DFT results

Calculations on SrZn2PbTeSe3 (space group Pm) with PET-OMAD-S (machine-learned potential) yield a volume of 28.0 A^3/atom. With LDA, we obtain for WMo2Pt (space group P4/mmm, no. 123) a mean density of states in a window of roughly ±0.2 eV centred on EF of 0.796 states/eV per atom, a Fermi-surface average of vF of 6.178 10⁵ m/s, a Hill shear modulus of 134.9 GPa, a VRH Young's modulus of 354.2 GPa, an elastic constant C11 of 418.5 GPa and an elastic constant C12 of 263.2 GPa. With PBEsol, we obtain for Ga4GeSb2Te (space group I-42m, no. 121) a Hill shear modulus of 30.29 GPa, a VRH Young's modulus of 75.89 GPa, an elastic constant C11 of 79.27 GPa, an elastic constant C12 of 37.38 GPa, an elastic constant C13 of 36.72 GPa and an elastic constant C33 of 80.44 GPa. With r²SCAN, we obtain for LiIr (space group P-6m2, no. 187) a basal-plane ρe-ph at 300 K of 6.688 micro-ohm cm and an electron-phonon coupling parameter of 0.376.